DFT results

| crystal | space group | case | method | remark | phonon heat conductivity at a temperature of 200 K [W/(m K)] | phonon heat conductivity at a temperature of 400 K [W/(m K)] | phonon heat conductivity at a temperature of 600 K [W/(m K)] |
|---|---|---|---|---|---|---|---|
| rocksalt magnesia | - | point defect Mn(Mg), defect density 1e20 cm-3, +2 charge state, 3 unpaired spins, electron-phonon scattering not included | HSE06 (partly with r2SCAN force constants) + T-matrix and Boltzmann transport | the same calculation in r2SCAN missed its lab check on dopants that give free carriers; the defect's scattering is probably a little low; leaves out scattering by the defect's spin or reorientation | 70.0 | 34.1 | 22.1 |
| BN (boron nitride) | F-43m | point defect Hf(B), N_defect = 1e20 cm^-3, charge state +1, free-carrier scattering omitted | PBEsol (partly with r2SCAN force constants) + T-matrix and Boltzmann transport | the same calculation in r2SCAN missed its lab check on dopants that give free carriers; the defect's scattering is probably a little low; from a small supercell, whose images affect the defect strongly | 266 | 260 | 237 |
| wurtzite AlN | P63mc | Re on Al's site, neutral, 1e20 defects/cm³, averaged over directions | PBEsol (partly with r2SCAN force constants) + T-matrix and Boltzmann transport | the same calculation in r2SCAN missed its lab check | 113 | 76.4 | 58.0 |
| 3C-silicon carbide | F-43m | point defect Fe(i), N_defect = 1e20 cm^-3, charge state +2, free-carrier scattering omitted | r2SCAN + T-matrix and Boltzmann transport | this method missed its lab check on dopants that give free carriers; the defect's scattering is probably a little low; may not be converged in the phonon mesh | 378 | 198 | 139 |
| diamond (carbon) | - | point defect Cu(i), N_defect = 1e20 cm^-3, charge state +1, free-carrier scattering omitted | r2SCAN + T-matrix and Boltzmann transport | this method missed its lab check on dopants that give free carriers; may not be converged in the phonon mesh; rough, as a distortion around the defect is nearly unstable | 272 | 298 | 296 |
| zincblende indium(III) arsenide | - | point defect Be(In), N_defect = 1e20 cm^-3, charge state -1, free-carrier scattering omitted | r2SCAN + T-matrix and Boltzmann transport | this method missed its lab check on dopants that give free carriers; the defect's scattering is probably a little low; the host's gap nearly or wholly closes in this functional | 24.0 | 12.7 | 8.25 |
| diamond-cubic Ge | Fd-3m | interstitial Au, charge +1, no free-carrier scattering, 1e20 defects/cm³ | PBEsol (partly with r2SCAN force constants) + T-matrix and Boltzmann transport | the same calculation in r2SCAN missed its lab check on dopants that give free carriers; the host's gap nearly or wholly closes in this functional; rough, as an atom is too loosely held to be harmonic; sensitive to a small gap between the defect's levels | 28.6 | 17.6 | 12.7 |
| hexagonal gallium(III) nitride | - | point defect Na(Ga), charge state -2, free-carrier scattering neglected, defect concentration 1 × 10²⁰ cm⁻³, directionally averaged | r2SCAN + T-matrix and Boltzmann transport | this method missed its lab check on dopants that give free carriers; the defect's scattering is probably a little low | 190 | 104 | 73.4 |